Calculated properties

Formula	Symmetry	System	Functional	Remark	Result
TaSn2	Fddd	-	MGGAC	-	DOS within ~0.4 eV of E<sub>F</sub> 0.471 states/eV per atom
NiAuIn<sub>2</sub>	-	slab cut parallel to the (11-20) plane, ~8 Å thick, outermost In replaced by Al	MGGAC	-	work function φ 4.5 eV
MnCo<sub>2</sub>Al	Fm-3m	Ni<sub>Co</sub> defect, 12.5% Ni doping	DFT-LDA	-	DOS within ~0.4 eV of E<sub>F</sub> 0.635 states/eV per atom; spin polarisation near the Fermi level 54.59 %; net spin magnetisation per cell 16.79 μ_B; highest spin moment of any atom 2.622 μ_B
Ga<sub>3</sub>AlNP<sub>3</sub>	Pmm2	In<sub>Ga</sub> defect (site 3 of 3), site fraction 1/12	DFT-LDA	doubtful: it includes the strain energy of another functional's geometry	substitutional energy 0.8 eV
A15 Mo<sub>3</sub>Ge	-	Cu<sub>Ge</sub> defect, site fraction 1/8	HISS	-	DOS within ~0.4 eV of E<sub>F</sub> 0.371 states/eV per atom
TaAlCo<sub>4</sub>	F-43m	-	r2SCAN meta-GGA	-	E<sub>form</sub> -0.1 eV atom⁻¹
Au<sub>2</sub>Ag<sub>3</sub>	Immm	-	DFT (PBEsol)	-	volume 17 Å^3/atom
Mo<sub>3</sub>WSeS<sub>7</sub>	Cm	-	MACE-MPA-0+D3(BJ) (machine-learned potential)	-	volume 18 Å^3/atom
scheelite zirconium germanate	-	Mn<sub>Ge</sub> defect, 25% Mn doping	DFT-LDA	-	net spin magnetisation per cell 3 μ_B; highest spin moment of any atom 2.765 μ_B
Al<sub>4</sub>GaN<sub>3</sub>As<sub>2</sub>	P1	-	r2SCAN meta-GGA	-	volume 15 Å^3/atom
Ta3NbC2N2	P-6m2	neutral Ta-on-Nb antisite, 32-atom cell, from the pure elements	PET-OMat-S (machine-learned potential)	-	defect formation enthalpy ΔH<sub>f</sub> -0.2 eV
CdHgS2	Pna21	(100) surface, 3.6 Å film	DFT (PBEsol)	-	EA 4.1 eV
Sc<sub>4</sub>Pt<sub>2</sub>NiZn	R-3m	Ta<sub>Sc</sub> defect (14-fold site), site fraction 1/16	HSE06 hybrid DFT	-	DOS within ~0.4 eV of E<sub>F</sub> 0.495 states/eV per atom
PtTe	R-3m	I substituting for Te, 1 in 26	HISS	-	DOS within ~0.4 eV of E<sub>F</sub> 0.342 states/eV per atom
RhHg2	P4/mmm	Cd substituting for Hg, 1 in 16	HSE06 hybrid DFT	-	DOS within ~0.4 eV of E<sub>F</sub> 0.285 states/eV per atom
spinel ZnSc<sub>2</sub>Se<sub>4</sub>	-	-	r2SCAN meta-GGA	-	directionally averaged hole effective mass (harmonic mean) 0.341 m0
ScAu<sub>5</sub>	P-62m	Cd<sub>Au</sub> defect (next to 10 Au and 2 Sc), site fraction 1/30	HSE06 hybrid DFT	doubtful: it includes the strain energy of another functional's geometry	substitutional energy -0.3 eV
BaSrBiAt	R3m	Na<sub>Sr</sub> defect, site fraction 1/7	optPBE-vdW	doubtful: the moment doesn't fit the electron count, so bands are partly filled on this k-mesh	calculated largest energy gap near the Fermi level 0.900 eV; calculated energy separation between the highest filled and lowest empty states 0.000 eV
In<sub>2</sub>CrAlO<sub>6</sub>	R3	-	r2SCAN meta-GGA	-	E<sub>form</sub> -2.3 eV atom⁻¹
(100)-oriented PtAg<sub>3</sub> surface	I4/mmm	t<sub>film</sub> = 8.1 Å	r2SCAN+SOC	-	surface energy per unit area 1.2 J/m²
(10-10)-oriented ZrPtSi surface	P-62m	t<sub>film</sub> = 9.5 Å	N12	-	work function φ 4.2 eV
AuAg4	I4/mmm	-	PET-OMat-S (machine-learned potential)	-	lowest ω<sub>opt</sub>(Γ) (< 0 if imaginary) 50.72 cm^-1
La<sub>4</sub>N<sub>2</sub>Se<sub>3</sub>	C2/c	P<sub>N</sub> defect, site fraction 1/8	r2SCAN meta-GGA	-	a-axis length 13.38 Å; b lattice parameter 10.44 Å; unit cell dimension c 6.789 Å; average nearest-neighbor distance at the 4-coordinate dopant site 2.723 Å; volume change per atom 3.001 %
BaPdNiGa	R3m	-	DFT (PBEsol)	-	Debye temperature (elastic) 215.4 K
(110)-oriented Pd<sub>4</sub>NiAl<sub>5</sub> surface	P4/mmm	t<sub>film</sub> = 4.2 Å	r2SCAN meta-GGA	-	DOS within ~0.2 eV of E<sub>F</sub> 0.507 states/eV per atom
CaSn<sub>4</sub>Se<sub>6</sub>	Cmm2	-	r2SCAN meta-GGA	doubtful: it includes the strain energy of another functional's geometry	E<sub>form</sub> -0.7 eV atom⁻¹
LiScTl<sub>2</sub>F<sub>6</sub>	Fm-3m	V<sub>Sc</sub><sup>×</sup> defect, supercell size: 40 atoms, reference: pure elements	DFT (PBEsol)	-	defect formation enthalpy ΔH<sub>f</sub> 12.4 eV
LaMnGe	P4/nmm	V<sub>Mn</sub><sup>×</sup> defect, 24 atoms/cell	HSE06 hybrid DFT	-	net spin magnetisation per cell 25.6 μ_B; highest spin moment of any atom 4.008 μ_B
HfZr<sub>3</sub>VN<sub>5</sub>	I4mm	-	r2SCAN meta-GGA	not the ground state	magnetic moment per atom 0.2 Bohr magnetons per atom
(010)-oriented In<sub>2</sub>PAs surface	Cm	t<sub>film</sub> = 8.5 Å	HSE06 hybrid DFT	-	surface energy per unit area 0.6 J/m²
(100)-oriented MgSbSe<sub>2</sub>I surface	C2/m	t<sub>film</sub> = 6.6 Å	HSE06 hybrid DFT	-	calculated direct gap E<sub>g</sub>,dir 1.626 eV
HfSeH<sub>2</sub>	R3m	Sb<sub>Se</sub> defect, site fraction 1/16	r2SCAN meta-GGA	-	a-axis length 3.475 Å; unit cell dimension c 13.85 Å; average nearest-neighbor distance at the 14-coordinate dopant site 2.927 Å; volume change per atom 0.857 %